MACE-MPA-0 (machine-learned potential) gives Al₄Co₈Sc₃Zr (#221) a mixing enthalpy with respect to Pm3̄m ZrCo₂Al and Pm3̄m ScCo₂Al of 19.06 meV/atom, a Poisson's ratio (Voigt–Reuss–Hill average) of 0.306, a vL (polycrystal) of 6.296 km s⁻¹, a transverse wave speed cT in a polycrystalline solid of 3.330 km s⁻¹ and a θD^el of 464.8 K.